Calculations on Cs₂Au₂BrCl₅ (I4mm) with r2SCAN+rVV10 yield a crystal density of 5.09 g/cc, a decomposition energy (negative if stable) of 7 meV/atom and a cohesion energy of 2.99 eV atom⁻¹.
With r2SCAN, we obtain for ScInS2Cl2 (P2/c) a crystal density of 3.29 g/cc, a decomposition energy (negative if stable) of 68 meV/atom and a cohesion energy of 4.13 eV atom⁻¹.
Calculations on tungstic oxide (P2₁2₁2₁) with r2SCAN yield a crystal density of 5.70 g/cc, a decomposition energy (negative if stable) of 25 meV/atom and a cohesion energy of 6.41 eV atom⁻¹. Experimentally, WO3 (P21/c) has a density of 7.16 g/cm³ and a cohesive energy of 2439.8 kJ/mol (atomisation enthalpy at 298 K).
Calculations on RbAc₂CuTeS₃ (Cmcm) with r2SCAN yield a crystal density of 5.39 g/cc, a decomposition energy (negative if stable) of 56 meV/atom and a cohesion energy of 4.65 eV atom⁻¹.
Calculations on MgBeGa₂Te₅ (P1) with r2SCAN yield a crystal density of 4.95 g/cc, a decomposition energy (negative if stable) of 27 meV/atom and a cohesion energy of 3.05 eV atom⁻¹.
Calculations on bismuth(I) chloride (C2/m) with r2SCAN+D4 yield a crystal density of 6.38 g/cc and a decomposition energy (negative if stable) of 27 meV/atom.
Calculations on Ba2LuIrO6 (Fm-3m) with r2SCAN yield a crystal density of 8.62 g/cc, a decomposition energy (negative if stable) of -32 meV/atom, a cohesion energy of 5.89 eV atom⁻¹ and a DOS at E_F of 0.30 per eV per atom.
Calculations on PbNbTe₂ (P6̄m2) with r2SCAN+rVV10 yield a crystal density of 7.96 g/cc, a decomposition energy (negative if stable) of 75 meV/atom, a cohesion energy of 4.15 eV atom⁻¹ and a DOS at E_F of 0.51 per eV per atom.
Calculations on BiHgSn₂F₄ (P1̄) with r2SCAN yield a crystal density of 6.82 g/cc, a decomposition energy (negative if stable) of 70 meV/atom and a cohesion energy of 3.33 eV atom⁻¹.
Calculations on YIrC (P4₂/mmc) with r2SCAN yield a crystal density of 9.81 g/cc, a decomposition energy (negative if stable) of 21 meV/atom, a cohesion energy of 6.91 eV atom⁻¹ and a DOS at E_F of 0.39 per eV per atom.
Calculations on MgThTe₃ (Cmcm) with r2SCAN+rVV10 yield a crystal density of 7.00 g/cc, a decomposition energy (negative if stable) of -15 meV/atom and a cohesion energy of 4.42 eV atom⁻¹.
Calculations on ThTiBr4Cl4 (I-4) with r2SCAN+rVV10 yield a crystal density of 3.96 g/cc and a decomposition energy (negative if stable) of 156 meV/atom.
With r2SCAN, we obtain for Ti₂TaB₄ (Pmm2) a crystal density of 7.72 g/cc, a cohesion energy of 6.97 eV atom⁻¹ and a DOS at E_F of 0.20 per eV per atom.
With r2SCAN, we obtain for Ba₂CuPO (P6₃/mmc) a crystal density of 5.70 g/cc, a decomposition energy (negative if stable) of 26 meV/atom and a cohesion energy of 4.45 eV atom⁻¹.
Calculations on Ba₃Al₄Si (P6₃mc) with r2SCAN yield a crystal density of 4.04 g/cc, a decomposition energy (negative if stable) of 10 meV/atom, a cohesion energy of 3.50 eV atom⁻¹ and a DOS at E_F of 0.18 per eV per atom.
With r2SCAN, we obtain for AuCu3-type YIn₃ (Pm3̄m) a crystal density of 7.33 g/cc, a decomposition energy (negative if stable) of -98 meV/atom, a cohesion energy of 3.36 eV atom⁻¹ and a DOS at E_F of 0.49 per eV per atom.